Within DFT (PBE), orthorhombic Na2AgAs [#63] is found to have a formation energy of -0.39 eV/atom.

tetragonal ZrSnO4 [#88] was studied in SevenNet-l3i5 (machine-learned potential), where its formation energy equals -2.41 eV/atom.

Within WC, rhombohedral Co3Ge2S2 [#166] is found to have a formation energy of -0.35 eV/atom.

Within r2SCAN meta-GGA, orthorhombic PdNiGeSi [#31] is found to have a formation energy of -0.37 eV/atom.